Computed values

formula, symmetry, case, theory, result
rhombohedral Ba2ZnO3, "R-3, No. 148", spin-restricted, r²SCAN+U, mass density 5.92 g/cm3
tetragonal Gd2Ir5SnB2, "P4/mbm, No. 127", -, r2SCAN, cell volume per atom 15.2 Å3/atom
TiCo2Be, Fm-3m, -, HSE06, calculated band-gap energy 0.44 eV
hexagonal GdZnSi, "P-6m2, No. 187", -, r2SCAN, magnetization M 2.46 μ_B/atom